{"formula": "CsKBe2Br6", "sg": "Cm", "xc": "PET-OMat-S+D3(BJ) (machine-learned potential)", "G_H [GPa]": 6.66, "polycrystalline Young's modulus (Hill) [GPa]": 16.87, "Γ-point frequency of the computational cell's topmost phonon branch [cm⁻¹]": 542.4, "mixing enthalpy with respect to Cmc21 CsBeBr3 and Cmc21 KBeBr3 [meV per atom]": 2.033, "Hill-averaged Poisson ratio": 0.267, "aggregate compressional wave velocity V_P [km/s]": 2.407}
{"formula": "Mg2AgAu4", "sg": "I4/mmm", "xc": "PET-OMat-S (machine-learned potential)", "G_H [GPa]": 23.95, "polycrystalline Young's modulus (Hill) [GPa]": 66.01, "C11 [GPa]": 125.3, "C12 [GPa]": 66.69, "C13 [GPa]": 81.31, "C33 [GPa]": 102.6}
{"formula": "NiAuAgIn", "sg": "I-4m2", "xc": "MACE-MPA-0 (machine-learned potential)", "G_H [GPa]": 24.98, "polycrystalline Young's modulus (Hill) [GPa]": 69.49, "C11 [GPa]": 121.6, "C12 [GPa]": 94.22, "C13 [GPa]": 98.89, "C33 [GPa]": 129.9}
{"formula": "Hf2ZrPtS8", "sg": "C2/m", "xc": "DFT (PBEsol)", "G_H [GPa]": 25.88, "polycrystalline Young's modulus (Hill) [GPa]": 64.63, "Hill-averaged Poisson ratio": 0.249, "aggregate compressional wave velocity V_P [km/s]": 3.631, "shear sound speed (polycrystalline) [km/s]": 2.100}
{"formula": "AgInGeTeS3", "sg": "P1", "xc": "DFT (PBEsol)", "G_H [GPa]": 14.23, "polycrystalline Young's modulus (Hill) [GPa]": 37.19, "Γ-point frequency of the computational cell's topmost phonon branch [cm⁻¹]": 364.3, "mixing enthalpy with respect to I-4 AgInGeS4 and I-4 AgInGeTe4 [meV per atom]": 10.60, "Hill-averaged Poisson ratio": 0.306, "aggregate compressional wave velocity V_P [km/s]": 3.286}
{"formula": "YAlN2", "sg": "P3m1", "xc": "PET-OMAD-S (machine-learned potential)", "G_H [GPa]": 27.01, "polycrystalline Young's modulus (Hill) [GPa]": 75.62, "C11 [GPa]": 177.8, "C12 [GPa]": 82.73, "C13 [GPa]": 103.6, "C33 [GPa]": 202.7}
{"formula": "VZn2Ga", "sg": "P4/mmm", "xc": "PET-OMat-S (machine-learned potential)", "G_H [GPa]": 64.82, "polycrystalline Young's modulus (Hill) [GPa]": 163.2, "C11 [GPa]": 190.1, "C12 [GPa]": 90.70, "C13 [GPa]": 70.86, "C33 [GPa]": 173.1}
{"formula": "TiZrTa2Si2", "sg": "I4mm", "xc": "PET-OMAD-S (machine-learned potential)", "G_H [GPa]": 47.80, "polycrystalline Young's modulus (Hill) [GPa]": 129.9, "C11 [GPa]": 181.9, "C12 [GPa]": 173.6, "C13 [GPa]": 94.43, "C33 [GPa]": 298.7}
{"formula": "TiPdNiAu", "sg": "I-4m2", "xc": "SevenNet-0 (machine-learned potential)", "G_H [GPa]": 31.60, "polycrystalline Young's modulus (Hill) [GPa]": 89.19, "C11 [GPa]": 193.3, "C12 [GPa]": 172.5, "C13 [GPa]": 149.7, "C33 [GPa]": 183.3}
{"formula": "Rb2MnGeS4", "sg": "I-42m", "xc": "SevenNet-l3i5 (machine-learned potential)", "G_H [GPa]": 9.02, "polycrystalline Young's modulus (Hill) [GPa]": 23.50, "Γ-point frequency of the computational cell's topmost phonon branch [cm⁻¹]": 365.3, "Hill-averaged Poisson ratio": 0.303, "aggregate compressional wave velocity V_P [km/s]": 3.121, "shear sound speed (polycrystalline) [km/s]": 1.659}
{"formula": "Sr6Mg3ZnCu2", "sg": "Cmmm", "xc": "PET-MAD-S 1.6 (machine-learned potential)", "G_H [GPa]": 13.30, "polycrystalline Young's modulus (Hill) [GPa]": 33.99, "Γ-point frequency of the computational cell's topmost phonon branch [cm⁻¹]": 168.0, "mixing enthalpy with respect to P4/mmm Sr2MgZn and P4/mmm Sr2MgCu [meV per atom]": 1.620, "Hill-averaged Poisson ratio": 0.278, "aggregate compressional wave velocity V_P [km/s]": 3.554}
{"formula": "Cs4Zn4AsP3", "sg": "Imm2", "xc": "MACE-MPA-0 (machine-learned potential)", "G_H [GPa]": 22.69, "polycrystalline Young's modulus (Hill) [GPa]": 55.09, "Γ-point frequency of the computational cell's topmost phonon branch [cm⁻¹]": 289.1, "mixing enthalpy with respect to P63/mmc CsZnP and P63/mmc CsZnAs [meV per atom]": 3.451, "Hill-averaged Poisson ratio": 0.214, "aggregate compressional wave velocity V_P [km/s]": 3.768}
{"formula": "Ba2SrCaS4", "sg": "Cmmm", "xc": "SevenNet-l3i5 (machine-learned potential)", "G_H [GPa]": 23.03, "polycrystalline Young's modulus (Hill) [GPa]": 59.19, "Γ-point frequency of the computational cell's topmost phonon branch [cm⁻¹]": 246.8, "mixing enthalpy with respect to Cmmm Sr3CaS4 and Cmmm Ba3CaS4 [meV per atom]": 41.56, "Hill-averaged Poisson ratio": 0.285, "aggregate compressional wave velocity V_P [km/s]": 4.577}
{"formula": "CdBe2STe2", "sg": "C222", "xc": "PET-OMAD-S (machine-learned potential)", "G_H [GPa]": 29.22, "polycrystalline Young's modulus (Hill) [GPa]": 75.93, "Hill-averaged Poisson ratio": 0.299, "aggregate compressional wave velocity V_P [km/s]": 4.269, "shear sound speed (polycrystalline) [km/s]": 2.284, "Debye temperature derived from elastic moduli [K]": 276.9}
{"formula": "Ta3Mo2Co", "sg": "P4/mmm", "xc": "EAM (force field)", "G_H [GPa]": 72.85, "polycrystalline Young's modulus (Hill) [GPa]": 194.4, "C11 [GPa]": 264.7, "C12 [GPa]": 164.1, "C13 [GPa]": 159.1, "C33 [GPa]": 267.3}
{"formula": "Zr2InMg", "sg": "P4/mmm", "xc": "PET-OMAD-S (machine-learned potential)", "G_H [GPa]": 35.20, "polycrystalline Young's modulus (Hill) [GPa]": 90.82, "C11 [GPa]": 104.0, "C12 [GPa]": 60.88, "C13 [GPa]": 52.29, "C33 [GPa]": 109.8}
{"formula": "Na2LiInCl6", "sg": "R3", "xc": "PET-MAD-S 1.6 (machine-learned potential)", "G_H [GPa]": 8.62, "polycrystalline Young's modulus (Hill) [GPa]": 21.86, "C11 [GPa]": 38.37, "C12 [GPa]": 13.41, "C13 [GPa]": 6.93, "C33 [GPa]": 19.99}
{"formula": "SnGe2Si2C", "sg": "P1", "xc": "PET-OMAD-S (machine-learned potential)", "G_H [GPa]": 49.48, "polycrystalline Young's modulus (Hill) [GPa]": 125.1, "Γ-point frequency of the computational cell's topmost phonon branch [cm⁻¹]": 758.1, "mixing enthalpy with respect to Imm2 Ge3Si2C and Imm2 Sn3Si2C [meV per atom]": -3.711, "Hill-averaged Poisson ratio": 0.264, "aggregate compressional wave velocity V_P [km/s]": 5.640}
{"formula": "Ba2MoCuN", "sg": "P4/mmm", "xc": "MACE-MPA-0 (machine-learned potential)", "G_H [GPa]": 24.89, "polycrystalline Young's modulus (Hill) [GPa]": 63.00, "C11 [GPa]": 65.09, "C12 [GPa]": 10.53, "C13 [GPa]": 22.32, "C33 [GPa]": 234.7}
{"formula": "SrAu4Ag", "sg": "F-43m", "xc": "DFT (PBEsol)", "G_H [GPa]": 34.34, "polycrystalline Young's modulus (Hill) [GPa]": 93.25, "C11 [GPa]": 145.4, "C12 [GPa]": 90.93, "C44 [GPa]": 40.12, "direction-averaged Drude plasma frequency [eV]": 4.482}
{"formula": "Ti2MoCu", "sg": "P4/mmm", "xc": "PET-OMat-S (machine-learned potential)", "G_H [GPa]": 36.98, "polycrystalline Young's modulus (Hill) [GPa]": 101.9, "C11 [GPa]": 209.3, "C12 [GPa]": 128.2, "C13 [GPa]": 92.61, "C33 [GPa]": 206.3}
{"formula": "Ta4Ni5Ir3", "sg": "C2/m", "xc": "MACE-MPA-0 (machine-learned potential)", "G_H [GPa]": 105.3, "polycrystalline Young's modulus (Hill) [GPa]": 277.6, "Γ-point frequency of the computational cell's topmost phonon branch [cm⁻¹]": 220.8, "mixing enthalpy with respect to Cmmm TaIr2 and Cmmm TaNi2 [meV per atom]": 7.800, "Hill-averaged Poisson ratio": 0.318, "aggregate compressional wave velocity V_P [km/s]": 5.018}
{"formula": "TaWNb", "sg": "Amm2", "xc": "SevenNet-0 (machine-learned potential)", "G_H [GPa]": 38.25, "polycrystalline Young's modulus (Hill) [GPa]": 108.9, "Hill-averaged Poisson ratio": 0.424, "aggregate compressional wave velocity V_P [km/s]": 4.460, "shear sound speed (polycrystalline) [km/s]": 1.624, "Debye temperature derived from elastic moduli [K]": 211.6, "experimental value": "TaWNb (bcc, Im-3m): Young's modulus = 316.7 GPa (film, nanoindentation)"}
{"formula": "BaPb3Se4", "sg": "Cmmm", "xc": "DFT (PBEsol)", "G_H [GPa]": 25.33, "polycrystalline Young's modulus (Hill) [GPa]": 64.96, "Hill-averaged Poisson ratio": 0.282, "aggregate compressional wave velocity V_P [km/s]": 3.354, "shear sound speed (polycrystalline) [km/s]": 1.848}
{"formula": "LiMgSeCl", "sg": "R3m", "xc": "DFT (PBEsol)", "G_H [GPa]": 10.24, "polycrystalline Young's modulus (Hill) [GPa]": 27.70, "C11 [GPa]": 53.88, "C12 [GPa]": 27.97, "C13 [GPa]": 19.44}
{"formula": "Hf4N4SO", "sg": "Cmmm", "xc": "SevenNet-l3i5 (machine-learned potential)", "G_H [GPa]": 31.04, "polycrystalline Young's modulus (Hill) [GPa]": 85.97, "Γ-point frequency of the computational cell's topmost phonon branch [cm⁻¹]": 733.5, "Hill-averaged Poisson ratio": 0.385, "aggregate compressional wave velocity V_P [km/s]": 4.785, "shear sound speed (polycrystalline) [km/s]": 2.071}
{"formula": "ordered Ga2Se2.5S0.5", "sg": "Cm", "xc": "PET-MAD-S 1.6 (machine-learned potential)", "G_H [GPa]": 15.11, "polycrystalline Young's modulus (Hill) [GPa]": 37.16, "Γ-point frequency of the computational cell's topmost phonon branch [cm⁻¹]": 339.1, "mixing enthalpy with respect to Cm Ga2S3 and Cm Ga2Se3 [meV per atom]": 6.342, "Hill-averaged Poisson ratio": 0.229, "aggregate compressional wave velocity V_P [km/s]": 3.161}
{"formula": "Rb2Li4PSb", "sg": "Pmm2", "xc": "PBEsol+D4", "G_H [GPa]": 12.50, "polycrystalline Young's modulus (Hill) [GPa]": 31.13, "Hill-averaged Poisson ratio": 0.245, "aggregate compressional wave velocity V_P [km/s]": 3.579, "shear sound speed (polycrystalline) [km/s]": 2.080}
{"formula": "La2Y2Ge2O", "sg": "I4/mmm", "xc": "DFT (PBEsol)", "G_H [GPa]": 41.81, "polycrystalline Young's modulus (Hill) [GPa]": 107.0, "C11 [GPa]": 162.7, "C12 [GPa]": 53.10, "C13 [GPa]": 40.07, "C33 [GPa]": 138.8}
{"formula": "double perovskite CaHe2ZrF6", "xc": "DFT (PBEsol)", "G_H [GPa]": 24.26, "polycrystalline Young's modulus (Hill) [GPa]": 64.05, "C11 [GPa]": 153.3, "C12 [GPa]": 12.33, "C44 [GPa]": 9.55}
{"formula": "SrPt3Si2", "sg": "P6/mmm", "xc": "PET-MAD-S 1.6 (machine-learned potential)", "G_H [GPa]": 66.01, "polycrystalline Young's modulus (Hill) [GPa]": 172.1, "C11 [GPa]": 216.2, "C12 [GPa]": 88.11, "C13 [GPa]": 99.99, "C33 [GPa]": 335.5}
{"formula": "Se4O9", "sg": "R-3", "xc": "MACE-MPA-0+D3(BJ) (machine-learned potential)", "G_H [GPa]": 20.57, "polycrystalline Young's modulus (Hill) [GPa]": 51.24, "C11 [GPa]": 84.23, "C12 [GPa]": 25.60, "C13 [GPa]": 12.48, "C33 [GPa]": 48.04}